Calculated properties

formula & case & theory & result \\
\hline
layered hexagonal phase of GaN containing zinc at 16.7% and zirconium at 16.7% of the cation sites, constrained to stay flat & clamped to the wurtzite phase's (0001) plane at +2% biaxial strain, one quasi-random Ga32Zn8Zr8N48 cell & r2SCAN+rVV10 & mean Ga charge state from Bader partitioning, positive for electron loss 1.68 e; mean Zn charge state from Bader partitioning, positive for electron loss 1.12 e; mean Zr charge state from Bader partitioning, positive for electron loss 2.31 e; mean N charge state from Bader partitioning, positive for electron loss -1.69 e \\
(Ga, V) co-doped monoclinic HfO$_{2}$ (P21/c) with 9.38% Ga and 9.38% V on the cation sites & stress-free, one quasi-random Hf26Ga3V3O64 cell & r2SCAN+rVV10 & mean Ga charge state from Bader partitioning, positive for electron loss 2.01 e; mean Hf charge state from Bader partitioning, positive for electron loss 2.72 e; mean V charge state from Bader partitioning, positive for electron loss 2.36 e; mean O charge state from Bader partitioning, positive for electron loss -1.31 e \\
gallium and phosphorus co-doped Hf$_{0.5}$Zr$_{0.5}$O$_{2}$, antipolar orthorhombic phase (Pbca), at 9.38% and 9.38% of cation sites, respectively & stress-free, one quasi-random Hf13Zr13Ga3P3O64 cell & r2SCAN+rVV10 & mean Ga charge state from Bader partitioning, positive for electron loss 2.00 e; mean Hf charge state from Bader partitioning, positive for electron loss 2.73 e; mean Zr charge state from Bader partitioning, positive for electron loss 2.68 e; mean P charge state from Bader partitioning, positive for electron loss 3.82 e; mean O charge state from Bader partitioning, positive for electron loss -1.37 e \\
layered hexagonal phase of GaN containing calcium at 8.33% and zirconium at 8.33% of the cation sites, constrained to stay flat & clamped to the wurtzite phase's (0001) plane at 0% biaxial strain, one quasi-random Ga40Ca4Zr4N48 cell & r2SCAN+rVV10 & mean Ga charge state from Bader partitioning, positive for electron loss 1.67 e; mean Ca charge state from Bader partitioning, positive for electron loss 1.40 e; mean Zr charge state from Bader partitioning, positive for electron loss 2.33 e; mean N charge state from Bader partitioning, positive for electron loss -1.71 e \\